Simulation summary

At the DFT (PBEsol) level, SnSb [P6/mmm] (at 6 GPa) shows a density of electronic states g(E) within roughly 0.2 eV on either side of the Fermi level of 0.472 states/eV per atom and a mean carrier speed at the Fermi energy of 14.26 10⁵ m/s.
At the RPBE level, SnZnNa [P6₃/mmc] shows a density of electronic states g(E) within roughly 0.2 eV on either side of the Fermi level of 0.319 states/eV per atom.
According to DFT (PBE), AlNbN₂ [P3̄m1] has a density of electronic states g(E) within roughly 0.2 eV on either side of the Fermi level of 0.262 states/eV per atom.
According to DFT (PBE), B2 CoTi [Pm3̄m] (uniaxially strained by -2.25% along [111]) (remark: doubtful) has a density of electronic states g(E) within roughly 0.2 eV on either side of the Fermi level of 1.426 states/eV per atom, a mean carrier speed at the Fermi energy of 3.096 10⁵ m/s, an E_strain of 3.491 meV per atom and a uniaxial stress (+ tensile, − compressive) of -3.920 GPa.
According to DFT (PBE), NbTiSe₄ [P4̄m2] (remark: doubtful) has a density of electronic states g(E) within roughly 0.2 eV on either side of the Fermi level of 0.704 states/eV per atom and a largest local magnetic moment (spin contribution) of 0.658 μ_B.
According to DFT (r2SCAN), WMoGeSi3 [P4mm] (+2% biaxial strain in the (001) plane) has a density of electronic states g(E) within roughly 0.2 eV on either side of the Fermi level of 0.083 states/eV per atom, an E_strain of 16.00 meV per atom and a ⟨σ∥⟩ (tension positive) of 9.010 GPa.
At the r2SCAN+rVV10 level, nickeline (NiAs) [P63/mmc] shows a density of electronic states g(E) within roughly 0.2 eV on either side of the Fermi level of 0.473 states/eV per atom and a mean carrier speed at the Fermi energy of 6.383 10⁵ m/s.
According to DFT (PBE), a sheet of SnCuO2 (-1.2% uniaxial strain in its plane, at right angles to a shortest lattice vector) (remark: doubtful) has a density of electronic states g(E) within roughly 0.2 eV on either side of the Fermi level of 0.257 states/eV per atom and an E_strain of 1.055 meV per atom.
According to RPBE, LaNi2PbSi [I4mm] has a density of electronic states g(E) within roughly 0.2 eV on either side of the Fermi level of 0.800 states/eV per atom.
According to rev-vdW-DF2, Cd₂SnSeTe₂ [P3m1] (constrained to the SnGe₂SeTe₂ lattice) has a density of electronic states g(E) within roughly 0.2 eV on either side of the Fermi level of 0.150 states/eV per atom.
According to DFT-LDA, Zr₃STe₅ [P3m1] (-3% (0001) biaxial strain, out-of-plane dimension fixed) has a density of electronic states g(E) within roughly 0.2 eV on either side of the Fermi level of 0.363 states/eV per atom.
At the revPBE level, NiPtRhRu [Pmmm] shows a density of electronic states g(E) within roughly 0.2 eV on either side of the Fermi level of 1.729 states/eV per atom, a mean carrier speed at the Fermi energy of 2.834 10⁵ m/s and a largest local magnetic moment (spin contribution) of 0.000 μ_B.
According to DFT-LDA, WMo3N4 [P2/m] (+3% uniaxial strain along [010]) has a density of electronic states g(E) within roughly 0.2 eV on either side of the Fermi level of 0.444 states/eV per atom.
At the DFT-LDA level, WTiO₄ [I4̄m2] shows a density of electronic states g(E) within roughly 0.2 eV on either side of the Fermi level of 0.321 states/eV per atom.
At the DFT (PBE) level, Rh₃Li [Imm2] (-0.8% (100) biaxial strain) shows a density of electronic states g(E) within roughly 0.2 eV on either side of the Fermi level of 0.905 states/eV per atom, a mean carrier speed at the Fermi energy of 4.009 10⁵ m/s, an E_strain of 2.018 meV per atom and a ⟨σ∥⟩ (tension positive) of -2.881 GPa.
According to SCAN, face-centered cubic gold has a density of electronic states g(E) within roughly 0.2 eV on either side of the Fermi level of 0.275 states/eV per atom and a mean carrier speed at the Fermi energy of 13.93 10⁵ m/s.
At the DFT (PBE) level, a sheet of SnSSe (constrained to the WSSe lattice) shows a density of electronic states g(E) within roughly 0.2 eV on either side of the Fermi level of 0.668 states/eV per atom.
According to vdW-DF-cx, GaPd₂Sb [Pmn2₁] has a density of electronic states g(E) within roughly 0.2 eV on either side of the Fermi level of 0.290 states/eV per atom.
According to PBE+D3(BJ), VWS₄ [P6̄m2] has a density of electronic states g(E) within roughly 0.2 eV on either side of the Fermi level of 0.312 states/eV per atom, a spin polarization near the Fermi level of -36.21 % and a largest local magnetic moment (spin contribution) of 0.678 μ_B.
At the rev-vdW-DF2 level, PtNbSe₂Te₂ [P3m1] shows a density of electronic states g(E) within roughly 0.2 eV on either side of the Fermi level of 0.544 states/eV per atom.
At the RPBE level, Ni4SiGe [P-6m2] shows a density of electronic states g(E) within roughly 0.2 eV on either side of the Fermi level of 0.627 states/eV per atom.
At the DFT-LDA level, LaTi2BiO6 [R32] (-0.8% biaxial strain in the (0001) plane) shows a density of electronic states g(E) within roughly 0.2 eV on either side of the Fermi level of 0.454 states/eV per atom.
At the AM05 level, Au₂Si [P6₃/mmc] shows a density of electronic states g(E) within roughly 0.2 eV on either side of the Fermi level of 0.276 states/eV per atom.
According to rev-vdW-DF2, ZnN₂ [I4/mmm] has a density of electronic states g(E) within roughly 0.2 eV on either side of the Fermi level of 0.552 states/eV per atom and a mean carrier speed at the Fermi energy of 5.570 10⁵ m/s.
At the WC level, TaTiSr₂O₆ [P4/mmm] (uniaxially strained by +1.5% along [100]) shows a density of electronic states g(E) within roughly 0.2 eV on either side of the Fermi level of 0.202 states/eV per atom, an E_strain of 2.874 meV per atom and a uniaxial stress (+ tensile, − compressive) of 4.799 GPa.
According to DFT-LDA, V₂Ti₂HfN₅ [R3̄m] (uniaxially strained by +0.8% along [0001]) has a density of electronic states g(E) within roughly 0.2 eV on either side of the Fermi level of 0.508 states/eV per atom.
At the DFT (PBE) level, Si₂Bi₂O [I4/mmm] (under 3 GPa) shows a density of electronic states g(E) within roughly 0.2 eV on either side of the Fermi level of 0.360 states/eV per atom.
At the revPBE+D3(BJ) level, Pb₄C₃Ge [P4̄m2] (remark: doubtful) shows a density of electronic states g(E) within roughly 0.2 eV on either side of the Fermi level of 0.191 states/eV per atom.
At the PBE+D3(BJ) level, ReZrS₄ [P6̄m2] (constrained to the MoReS₄ lattice) shows a density of electronic states g(E) within roughly 0.2 eV on either side of the Fermi level of 0.826 states/eV per atom.
At the RPBE level, HfSeTe [P3̄m1] shows a density of electronic states g(E) within roughly 0.2 eV on either side of the Fermi level of 0.259 states/eV per atom.
At the PW91+SOC level, rock salt hafnium nitride [Fm3̄m] (under 10 GPa) shows a density of electronic states g(E) within roughly 0.2 eV on either side of the Fermi level of 0.299 states/eV per atom and a mean carrier speed at the Fermi energy of 10.79 10⁵ m/s.
At the DFT (PBE) level, ordered Sb₀.₅P₁.₅In [P6̄m2] (remark: doubtful) shows a density of electronic states g(E) within roughly 0.2 eV on either side of the Fermi level of 0.380 states/eV per atom.